- CHfNTi (R3m, no. 160), B-for-C substitution, 1/7 substitution: SevenNet-l3i5 (machine-learned potential) substitution energy 1.29 eV
- CoFe2Ni (Pmmm, no. 47), (110) slab, film 8.2 angstroms in thickness: RPBE work function 4.38 eV
- MnCo (P-6m2), (11-20) surface, 6.1 Å film: PET-OMat-S (machine-learned potential) surface energy 2.76 J/m2
- FeMnNi2 (I-4m2, no. 119): MEAM (force field) (remark: not the ground state; without LO-TO splitting) top optical phonon 267 cm-1
- MgHgSeTe (P3m1), (11-20) surface, 6.7 Å film: revTPSS electron affinity 3.98 eV
- Al4Ni3 (C2/m, no. 12), (001) slab, film 13.6 angstroms in thickness: DFT-PBEsol density of states within about 0.2 eV of the Fermi level 0.505 states/eV per atom
- Y2Si2O7, (110) film, about 11 Å thick, with Se for the outermost O: DFT-PBE electron affinity 2.53 eV
- N6Sc5Y (C2/m, no. 12): AM05 (remark: doubtful: it includes the strain energy of another functional's geometry) energy of formation -1.89 eV/atom
- SiSn (R-3m, no. 166), (10-11) slab, H-capped slab of thickness 10.7 Å: DFT-PBE calculated band gap 0.00 eV
- K2PtSi2 (P-3m1, no. 164), (11-20) slab, film 8.6 angstroms in thickness: DFT-PBE (remark: doubtful: the cells may differ in a second way, such as a distortion that only some of them made, so their differences needn't come from the stated change) surface energy 0.17 J/m2
- GaN2Sc (Pmmn, no. 59), (010) slab, film 4.5 angstroms in thickness: DFT-PBE surface energy 0.81 J/m2
- SiO2, (10-10) film, about 7 Å thick: DFT-PBE ionization energy 7.37 eV